DFT results

1. Si3N4/Al0.25Ga0.75N system (polar Al0.25Ga0.75N orientations), N atom (bonded to 3 Si at 1.73 to 1.88 Å; 3.5 Å from the defect's centre; 3.7 Å into the amorphous Si3N4 from the interface at the metal face (0001) of Al0.25Ga0.75N) at an N vacancy (charge -1; 5.3 Å into the amorphous Si3N4 from the interface at the N face (000-1) of Al0.25Ga0.75N) in a stack: HSE06 ΔSCF (remark: atoms' shifts narrowly missed their lab check; one small model of the interface; includes this model's interface dipole) ΔEB(N 1s) with respect to the mean EB inside the Al0.25Ga0.75N without the defect -0.45 eV
2. reaction NiCp(NO)* → Ni(Cp)* + NO* on Ni/Si-terminated NiSi(111) precovered with 7.8 Ni per nm², 1.16 nm² cell: RPBE//rev-vdW-DF2 (remark: it binds differently on the clean surface) ΔΔE_TS (covered − clean, each vs. gas phase) -0.09 eV